Calculated properties

DFT-PBEsol gives CsCl-type plutonium monosulfide (remark: doubtful) a highest spin moment of any atom of 5.138 Bohr magnetons. r²SCAN+rVV10 predicts that C6H18Cr2N12 in R-3 has a lattice parameter a of 11.06 angstrom, a cell parameter along the c axis of 10.77 angstrom, a mass density of 1.582 g/cm³, an average nearest-neighbor distance of 1.121 angstrom, a shortest Cr nearest-neighbour distance of 2.045 angstrom and a first-shell Cr bond distance (max.) of 2.085 angstrom. DFT-r2SCAN gives Pb₂BiSbTe₅ in P1, #1 (on the lattice of Sn2BiSbTe5) an average nearest-neighbor distance of 2.988 angstrom and a ⟨d⟩ from the Pb site to its 6 NNs of 3.206 angstrom. GW (G₀W₀@r²SCAN) predicts that Mg2SnS4 in I-42m has a computed electronic band gap of 4.39 eV. Experimentally, Mg2SnS4 (orthorhombic, Pnma) has a band gap of 2.05 eV (approximate). HSE03 gives Ni₂Cu₄Al in R3m, #160 (-0.8% biaxial strain in the (0001) plane) (remark: doubtful) an electron spin polarization in an energy window around EF of -14.92 %. DFT (LDA) predicts that C₄H₅N₃O₅ in P1̄, #2 (at 1 GPa) (remark: doubtful) has an electron effective mass of 4.92 m_0. LAK predicts that CoIn₄Cu₅ in P3m1, #156 has a magnetic moment of 0.17 μB per atom. evGW@r²SCAN gives RbCdCl2Br in P4/mmm (on the lattice of CsCdCl2Br) a computed electronic band gap of 4.14 eV. DFT-r2SCAN predicts that V5Ir in Cmmm (+1.5% biaxial strain in the (100) plane) has a first-shell V bond distance (max.) of 3.021 angstrom and a strain perpendicular to the (100) plane of -1.738 %. HSE12s gives YCoC in P4₂/mmc, #131 a density of states within about 0.2 eV of the Fermi energy of 0.207 states/eV per atom, an electron spin polarization in an energy window around EF of -46.54 % and a highest spin moment of any atom of 2.233 Bohr magnetons. r²SCAN+D3(BJ) predicts that SbGa₃Se₆ in P2₁/m, #11 has an average distance from the Ga site to its first coordination shell of 2.638 angstrom. DFT-PBEsol gives palmierite-type strontium orthovanadate (-1.5% uniaxial strain along [1-100]) (remark: doubtful) a directional harmonic mean hole mass ⟨1/mh*⟩⁻¹ of 1.995 m_0.